Calculated properties

formula, case, theory, remark, result
β-Si3N4(0001) slab with 6.0 NH2 and 6.0 NH surface sites per nm², "reaction N-H* + SiH3Cl → N-SiH3* + HCl (first ligand exchange), 1.50 nm² supercell", transition-state theory on HSE06-D3(BJ)//r2SCAN+rVV10, r2SCAN+rVV10 missed its lab check on barriers; the products lie above the transition state, base-10 logarithm of the rate constant (in s⁻¹) for surmounting the barrier from an intermediate at 300 °C 8.7; base-10 logarithm of the rate constant (in s⁻¹) for surmounting the barrier from an intermediate at 400 °C 9.3
"SiO2 (amorphous, OH coverage 4.1 nm⁻²)", "reaction O-H* + (O)2Ta(NMe2)3* → (O)3Ta(NMe2)2* + HNMe2 (later ligand exchange; following O-H* + Ta(NMe2)5 → O-Ta(NMe2)4* + HNMe2 and then O-H* + O-Ta(NMe2)4* → (O)2Ta(NMe2)3* + HNMe2; the grafted Ta is bonded to two O of the surface), 1.45 nm² supercell", transition-state theory on HSE06-D3(BJ)//r2SCAN+rVV10 with a ωB97M-V cluster correction, r2SCAN+rVV10 missed its lab check on barriers; a higher saddle may lie on the way; one patch of a glass that a learned potential made, common logarithm of the barrier-crossing rate coefficient in s⁻¹ at 100 °C 4.5; common logarithm of the barrier-crossing rate coefficient in s⁻¹ at 200 °C 6.3; common logarithm of the barrier-crossing rate coefficient in s⁻¹ at 300 °C 7.4; common logarithm of the barrier-crossing rate coefficient in s⁻¹ at 400 °C 8.2